Crystal & Space group & System & Theory & Remark & Result \\
\hline
hexagonal VB2 & - & - & DFT-PBEsol & - & D(E) averaged from about 0.4 eV below to about 0.4 eV above E_F 0.388 states/eV per atom; unscreened plasma energy averaged over polarisation directions 6.172 eV; Drude plasma frequency for light polarized in the basal plane 5.881 eV; bare c-axis plasma frequency ω_p,c 6.716 eV; direction-averaged ρλ 7.061 10⁻¹⁶ Ω m²; product of resistivity and electron mean free path in the ab plane 7.530 10⁻¹⁶ Ω m² \\
Hf2ZrSe5Te & Cm, #8 & - & SOGGA & - & D(E) averaged from about 0.4 eV below to about 0.4 eV above E_F 0.171 states/eV per atom \\
Pb4Ir2Pt2C3N & Fmmm & - & DFT-HSE06 & - & D(E) averaged from about 0.4 eV below to about 0.4 eV above E_F 0.292 states/eV per atom \\
La2Pt2SbAs & C2/m & - & r2SCAN+SOC & - & D(E) averaged from about 0.4 eV below to about 0.4 eV above E_F 0.334 states/eV per atom \\
ZrNb2N3 & P-6m2, #187 & - & DFT-PBEsol & - & D(E) averaged from about 0.4 eV below to about 0.4 eV above E_F 0.303 states/eV per atom \\
CaMgInZn3 & I4/mmm, #139 & - & DFT-PBEsol & doubtful & D(E) averaged from about 0.4 eV below to about 0.4 eV above E_F 0.311 states/eV per atom \\
Sc3Ru2Tl & P4/mmm, #123 & - & DFT-PBEsol & - & D(E) averaged from about 0.4 eV below to about 0.4 eV above E_F 0.460 states/eV per atom \\
ZrV2Mo3 & P2/m, #10 & - & DFT-HSE06 & - & D(E) averaged from about 0.4 eV below to about 0.4 eV above E_F 0.768 states/eV per atom; highest Γ-point phonon frequency of the simulation cell 286.8 1/cm \\
Rh3Pd2PtO6 & C2/m, #12 & - & DFT-PBEsol & - & D(E) averaged from about 0.4 eV below to about 0.4 eV above E_F 0.270 states/eV per atom; shear modulus (VRH average) 59.02 GPa; Young's modulus E in the Hill approximation 162.0 GPa; highest Γ-point phonon frequency of the simulation cell 680.1 1/cm; energy relative to the composition-weighted average of RhPdO2 and RhPtO2 in their R-3m forms 1.793 meV per atom; Poisson's ratio (Voigt–Reuss–Hill average) 0.372 \\
Pb3CdSn2Se6 & Amm2 & - & rSCAN & - & D(E) averaged from about 0.4 eV below to about 0.4 eV above E_F 0.036 states/eV per atom \\
ZrSn3Te5Se3 & P1, #1 & - & DFT (LDA) & - & D(E) averaged from about 0.4 eV below to about 0.4 eV above E_F 0.531 states/eV per atom; energy relative to the composition-weighted average of ZrSn3Se8 and ZrSn3Te8 in their P2/m forms -0.713 meV per atom \\
Ru3WO8 & Immm & - & MS-B86bl & - & D(E) averaged from about 0.4 eV below to about 0.4 eV above E_F 0.441 states/eV per atom \\
Nb3SeTe8 & C2/m, #12 & +3.38% shear strain between [100] and [010] & optB88-vdW & - & D(E) averaged from about 0.4 eV below to about 0.4 eV above E_F 0.749 states/eV per atom; E_strain 0.919 meV per atom; τ 0.295 GPa \\
W2InGaO8 & Imm2 & - & DFT-r2SCAN & doubtful: a missing or small moment may come from starting with too little spin, or none & D(E) averaged from about 0.4 eV below to about 0.4 eV above E_F 0.443 states/eV per atom \\
Sr2Mg2HfScPt4 & C222, #21 & - & DFT-HSE06 & - & D(E) averaged from about 0.4 eV below to about 0.4 eV above E_F 0.427 states/eV per atom; shear modulus (VRH average) 26.97 GPa; Young's modulus E in the Hill approximation 72.89 GPa; highest Γ-point phonon frequency of the simulation cell 309.3 1/cm; Poisson's ratio (Voigt–Reuss–Hill average) 0.351; longitudinal wave speed c_L in a polycrystal 3.612 km/s \\
Sn3HgPb2S6 & P-31m, #162 & - & r2SCAN+rVV10 & - & D(E) averaged from about 0.4 eV below to about 0.4 eV above E_F 0.227 states/eV per atom \\